Simulation summary

[r²SCAN+D3(BJ)] rhombohedral ZnLaPS in R-3m, no. 166, neutral zinc vacancy (V_Zn), calculated in a cell of 32 atoms (remark: doubtful: the moment doesn't fit the electron count, so bands are partly filled on this k-mesh): computed widest gap near the Fermi level = 0.744 eV, computed gap between filled and empty levels = 0.000 eV
[r2SCAN] trigonal In3Pd2 in P-3m1, no. 164, lead-for-indium substitution (Pb_In) (6-fold site), 3.7% Pb doping (remark: doubtful: the k-mesh, or the interpolation on it, may be too coarse): lattice constant a = 4.582 Å, lattice constant c = 5.530 Å
[optB88-vdW] trigonal ZrHfS3Te in P-3m1, no. 164, bromine-for-sulfur substitution (Br_S) (site 3 of 3), on 1 of 18 sublattice sites (remark: doubtful: it includes the strain energy of another functional's geometry): substitution energy = 0.29 eV
[r2SCAN] HfSnGe2O8 in Imm2, (010) surface, 9.9 Å film: electron affinity = 5.11 eV
[LDA] tetragonal Mo2W3Nb in P4/mmm, no. 123, neutral molybdenum vacancy (V_Mo), calculated in a cell of 24 atoms: density of states within about 0.4 eV of the Fermi level = 0.605 states/eV per atom
[B3PW91] ferroelectric TaLiO3, lead-for-tantalum substitution (Pb_Ta), on 1 of 8 sublattice sites: computed widest gap near the Fermi level = 3.459 eV, computed gap between filled and empty levels = 0.000 eV, net spin moment of the cell = 1 μB, largest spin moment on one atom = 0.162 μB [measured: undoped TaLiO3 (R3c): band gap = 4.7 eV]
[HSE06] monoclinic BaBiO3 in C2/m, As substituting for Bi (site 1 of 2), 12.5% As: computed widest gap near the Fermi level = 0.970 eV, computed gap between filled and empty levels = 0.970 eV
[r2SCAN] Cu2Mg2Ca, (010) thin film, ~9 Å thick, indexed on the ordered crystal's axes, outermost Mg replaced by Cd (remark: doubtful): density of states within about 0.2 eV of the Fermi level = 0.494 states/eV per atom
[HSE06] α-Ge3N4 (remark: doubtful: it includes the strain energy of another functional's geometry): formation energy = -0.16 eV per atom [measured: Ge3N4 (phase not stated): formation enthalpy = -0.0967 eV/atom (298 K)]
[PET-OMat-S (machine-learned potential)] V9Mo2 in C2/m: volume = 13.8 Å³ per atom
[DD-RSH-CAM] pyrite-type SnO2 in Pa-3, Mg substituting for Sn, 1 in 16: net spin moment of the cell = 2 μB
[BEEF-vdW] monoclinic MoTiHfSi6 in P2, no. 3, neutral silicon-on-titanium antisite defect (Si_Ti), calculated in a cell of 36 atoms: density of states within about 0.4 eV of the Fermi level = 0.327 states/eV per atom